Calculated properties

1. BaY2S4 in Pnma: r2SCAN+rVV10 shortest Y–S distance 2.70 Å, shortest Ba–S distance 3.18 Å
2. Ti2GeC MAX phase in P63/mmc: r2SCAN meta-GGA shortest Ti–C distance 2.12 Å, shortest Ti–Ge distance 2.73 Å
3. YBi2Cu2O4Se2 in I4/mmm: r2SCAN meta-GGA shortest Bi–O distance 2.23 Å, shortest Y–O distance 2.37 Å, shortest Cu–Se distance 2.45 Å
4. SmMoO4Cl in C2/m: r2SCAN meta-GGA shortest Mo–O distance 1.74 Å, shortest Sm–O distance 2.36 Å, shortest Sm–Cl distance 2.76 Å
5. La3Mo2O10 in P1: r2SCAN+U shortest Mo–O distance 1.78 Å, shortest La–O distance 2.31 Å
6. La2ScTiO6 in P21/c: r2SCAN+U shortest Ti–O distance 2.04 Å, shortest Sc–O distance 2.09 Å, shortest La–O distance 2.40 Å
7. molybdenum trioxide in Pc: r2SCAN+rVV10 shortest Mo–O distance 1.69 Å
8. Ba3LaBiS6 in R-3c: r2SCAN+rVV10 shortest Bi–S distance 2.78 Å, shortest La–S distance 2.92 Å, shortest Ba–S distance 3.16 Å
9. Ga2AlVO6 in C2/c: r2SCAN+U shortest Ga–O distance 1.82 Å, shortest Al–O distance 1.89 Å, shortest V–O distance 1.93 Å
10. Ti(PO4)F in C2/c: r2SCAN meta-GGA shortest P–O distance 1.53 Å, shortest Ti–O distance 1.90 Å, shortest Ti–F distance 1.95 Å
11. ScSeS in P-1: r2SCAN meta-GGA NN Se–Se separation 2.39 Å, shortest Sc–S distance 2.52 Å
12. CaTi(BO3)2 in R-3: r2SCAN meta-GGA shortest B–O distance 1.37 Å, shortest Ti–O distance 1.96 Å, shortest Ca–O distance 2.39 Å
13. Sr2MnSbO6 in I4/m: r2SCAN+U shortest Mn–O distance 1.93 Å, shortest Sb–O distance 1.96 Å, shortest Sr–O distance 2.62 Å
14. Ba2SrUO6 in P21/c: r2SCAN meta-GGA shortest U–O distance 2.08 Å, shortest Sr–O distance 2.47 Å, shortest Ba–O distance 2.67 Å
15. Cs2Al2Sb2O7 in P-3m1: r2SCAN meta-GGA shortest Al–O distance 1.71 Å, shortest Sb–O distance 1.96 Å, shortest Cs–O distance 3.12 Å
16. CdIn2SiAs4 in I-42m: r2SCAN+rVV10 shortest Si–As distance 2.36 Å, shortest In–As distance 2.63 Å, shortest Cd–As distance 2.66 Å
17. neodymium zirconate in Fd-3m: r2SCAN meta-GGA shortest Zr–O distance 2.10 Å, shortest Nd–O distance 2.32 Å
18. Cu2SiSe3 in Cc: r2SCAN meta-GGA shortest Si–Se distance 2.26 Å, shortest Cu–Se distance 2.38 Å
19. La2SnO2S3 in Pnma: r2SCAN meta-GGA shortest Sn–S distance 2.36 Å, shortest La–O distance 2.40 Å
20. CuPdF4 in P21/c: r2SCAN meta-GGA shortest Cu–F distance 1.88 Å, shortest Pd–F distance 1.97 Å
21. strontium pyrovanadate in P-1: r2SCAN meta-GGA shortest V–O distance 1.65 Å, shortest Sr–O distance 2.41 Å
22. SmAsO4 in I41/amd: r2SCAN meta-GGA shortest As–O distance 1.69 Å, shortest Sm–O distance 2.37 Å
23. BaYAgS3 in Cmcm: r2SCAN meta-GGA shortest Ag–S distance 2.50 Å, shortest Y–S distance 2.79 Å, shortest Ba–S distance 3.12 Å
24. Cu2Ga2SeS3 in C2: r2SCAN meta-GGA shortest Cu–S distance 2.29 Å, shortest Ga–S distance 2.30 Å, shortest Ga–Se distance 2.40 Å